{"compound": "Sc4NS (010) surface", "space_group": "C2/m", "system": "d_slab = 8.4 Å", "method": "HSE06 hybrid DFT", "work function [eV]": 3.13}
{"compound": "Sr2Pt4Si3 (100) surface", "space_group": "I-4m2", "system": "d_slab = 6.2 Å", "method": "HSE06 hybrid DFT", "work function [eV]": 3.78}